compound, system, theory, remark, result
one S atom filling a single Si vacancy 3.4 Å beneath the Si/Ti-terminated (210) facet of TiSi, axes b < c < a, r2SCAN+rVV10 on rescaled rev-vdW-DF2 geometries, the same calculation in rev-vdW-DF2 missed its lab check on pure metals, "E_sub (S from H2S(g) − H2(g), Si to Si(s)) 0.13 eV; segregation energy E_seg with respect to the same type of site at a depth of 5.0 Å (negative if this site is favoured) -0.09 eV"
Pd at an Ni site in a-Ni55W45, mean over sites, RPBE on r2SCAN geometries, not checked against measurements; a learned potential made the glass, substitutional energy with respect to bulk palladium and bulk nickel 0.43 eV
Au on Ta's site in amorphous Ta4N, mean over sites, RPBE on r2SCAN geometries, not checked against measurements; a learned potential made the glass, substitutional energy with respect to bulk gold and bulk tantalum 0.93 eV
Pt in place of one N atom 4.8 Å below the N-terminated ε-TaN(10-11) surface, -, RPBE on rescaled rev-vdW-DF2 geometries, the same calculation in rev-vdW-DF2 missed its lab check on pure metals, "E_f(Pt_N) with μ_Pt from bulk Pt and μ_N = E(NH3, g) − 3/2 E(H2) 6.02 eV"
single Zn-for-Sc substitution in the terminating Sc plane of ScSi(010), axes c < a < b, RPBE on rescaled rev-vdW-DF2 geometries, the same calculation in rev-vdW-DF2 missed its lab check on pure metals, substitutional energy of Zn at the Sc site (μ_Zn and μ_Sc from the pure solids) 1.86 eV; segregation energy E_seg with respect to the same type of site at a depth of 4.8 Å (negative if this site is favoured) -0.68 eV
"one Pd atom in Ta(110) (substitutional site, top surface layer)", -, r2SCAN+rVV10 on rescaled rev-vdW-DF2 geometries, the same calculation in rev-vdW-DF2 missed its lab check on pure metals, substitutional energy of Pd at the Ta site (μ_Pd and μ_Ta from the pure solids) -1.13 eV; segregation energy E_seg with respect to the same type of site at a depth of 4.6 Å (negative if this site is favoured) -0.35 eV
Sc in place of one Pt atom 1.0 Å below the Si-terminated PtSi(011) surface, "axes b < a < c, Sc relaxes off the site", rev-vdW-DF2, this method missed its lab check on pure metals, substitutional energy of Sc at the Pt site (μ_Sc and μ_Pt from the pure solids) -0.14 eV; segregation energy E_seg with respect to the same type of site at a depth of 4.0 Å (negative if this site is favoured) -0.45 eV
Pd in place of one Al atom 2.1 Å below the Al/Co-terminated CoAl(110) surface, -, BEEF-vdW on rescaled rev-vdW-DF2 geometries, "the same calculation in rev-vdW-DF2 missed its lab check on pure metals; magnetic, but relaxed without spin", substitutional energy of Pd at the Al site (μ_Pd and μ_Al from the pure solids) 2.10 eV; segregation energy E_seg with respect to the same type of site at a depth of 4.1 Å (negative if this site is favoured) -0.09 eV
Ir substituting for one Ti atom in the outermost layer of the Si/Ti-terminated C54-TiSi2(131) surface, axes a < b < c, RPBE on rescaled rev-vdW-DF2 geometries, the same calculation in rev-vdW-DF2 missed its lab check on pure metals, substitutional energy of Ir at the Ti site (μ_Ir and μ_Ti from the pure solids) -0.81 eV; segregation energy E_seg with respect to the same type of site at a depth of 4.6 Å (negative if this site is favoured) -1.20 eV
Bi on Ti's site in amorphous Ti47N33O20, mean over sites, PBEsol on r2SCAN geometries, not checked against measurements; a learned potential made the glass, substitutional energy with respect to bulk bismuth and bulk titanium 6.49 eV
Rh(110) with one Rh atom 4.0 Å below the surface replaced by Nb, -, rev-vdW-DF2, this method missed its lab check on pure metals, substitutional energy of Nb at the Rh site (μ_Nb and μ_Rh from the pure solids) -2.00 eV; segregation energy E_seg with respect to the same type of site at a depth of 5.2 Å (negative if this site is favoured) -0.11 eV
NiSi(010) slab with one Sc atom substituted at the Si site 3.3 Å below its Ni/Si-terminated surface, axes b < a < c, r2SCAN+rVV10 on rescaled rev-vdW-DF2 geometries, the same calculation in rev-vdW-DF2 missed its lab check on pure metals, substitutional energy of Sc at the Si site (μ_Sc and μ_Si from the pure solids) 0.01 eV; segregation energy E_seg with respect to the same type of site at a depth of 5.0 Å (negative if this site is favoured) -0.35 eV